First-principles data

Within BEEF-vdW, the (100) surface of TiTaMo3 [Fmm2] (9.5 Å film) (remark: doubtful: it includes the strain energy of another functional's geometry) is found to have a surface energy of 3.0 J/m².
Within r2SCAN+SOC, TaCu$_2$Al(110) surface [P4/mmm, no. 123] (8.1 Å slab) is found to have a surface energy of 2.0 J/m².
Within HSE06, Ag$_5$Al$_3$(11$\bar{2}$0) surface [R3m, no. 160] (4.4 Å slab) (remark: doubtful: it includes the strain energy of another functional's geometry) is found to have a surface energy of 1.0 J/m².
Within PET-OMAD-S (machine-learned potential), the (10-10) surface of Y3CuAl3Ge2 [P-62m] (12.0 Å film) is found to have a surface energy of 1.2 J/m².
CrCo(001) surface [Pmma, no. 51] (4.3 Å slab) was studied in GGA-PBEsol, where its surface energy equals 3.3 J/m².
YSeO$_3$F(001) surface [P2$_1$/c, no. 14] (3.5 Å slab) was studied in vdW-DF3-opt2 (remark: doubtful: it includes the strain energy of another functional's geometry), where its surface energy equals 0.5 J/m².
Within LDA, the (110) surface of LaScPd2 [P4/mmm] (11.9 Å film) (remark: doubtful: it includes the strain energy of another functional's geometry) is found to have a surface energy of 1.1 J/m².
Within HSE12, NbPtSi(001) surface [Pnma, no. 62] (14.7 Å slab) (remark: doubtful: it includes the strain energy of another functional's geometry) is found to have a surface energy of 2.5 J/m².